DFT results

thermal ALD of NiSi on the nickel/silicon-terminated (111) face of NiSi with Ni(acac)2 in the first half-cycle and Si2H6 in the second, doses: 10 Pa for 2 s then 100 Pa for 10 s, with 5 s purges, acac: acetylacetonate by a mean-field microkinetic model on rev-vdW-DF2 (worse than guessing on published processes) (remark: this model missed its lab check; growth from the precursor alone may be false; the model has no sink for the precursor's carbon, so any that stays limits growth; saturation is unsure, as dense layers rebuild the surface; no growth of NiSi, with solid C favoured; that may be false, as this functional puts deposition too far uphill; not yet steady) => net Ni growth per cycle (300 °C) 0.00 atoms/nm², net Si growth per cycle (300 °C) 0.0056 atoms/nm²
thermal ALD of Ni2Si on Ni-terminated δ-Ni2Si(100) (axes b < a < c) from NiCp(NO), then SiH2I2, doses: 10 Pa for 2 s then 100 Pa for 10 s, with 5 s purges by a mean-field microkinetic model on rev-vdW-DF2 (worse than guessing on published processes) (remark: this model missed its lab check; the precursor already loosens a ligand as it lands; the model has no sink for the precursor's carbon, so any that stays limits growth; some by-products' volatility is assumed; saturation is unsure, as dense layers rebuild the surface; by-products leave only because the model's crowding weakens their binding; self-limited growth, off the film's composition, with solid SiC favoured) => net Ni growth per cycle (200 °C) 6.0 atoms/nm², net Si growth per cycle (200 °C) 12 atoms/nm², net Ni growth per cycle (300 °C) 2.6 atoms/nm², net Si growth per cycle (300 °C) 5.3 atoms/nm²
thermal ALD of NiSi2 on Si-terminated NiSi2(111) using Ni(PF3)4 and then SiH2I2, doses: 10 Pa for 2 s then 100 Pa for 10 s, with 5 s purges by a mean-field microkinetic model on optB88-vdW//rev-vdW-DF2 (worse than guessing on published processes) (remark: this model missed its lab check; no growth of NiSi2; that may be false, as this functional puts deposition too far uphill; not yet steady) => net Ni growth per cycle (100 °C) 0.00 atoms/nm², net Si growth per cycle (100 °C) 0.00 atoms/nm²